First-principles data

* Mg3Sc6Se2Te14Zr2 in R3m, No. 160, Cu_i: r2SCAN+rVV10 change of the cell's net moment with one Cu atom added 0.00 μB
* NbO5V in P4/n, No. 85, Cu_i: SCAN change of the cell's net moment with one Cu atom added 1 μB
* Hg5Li10PbSn4Te20 in I-4, No. 82, Cu_i: r2SCAN+rVV10 change of the cell's net moment with one Cu atom added 0.00 μB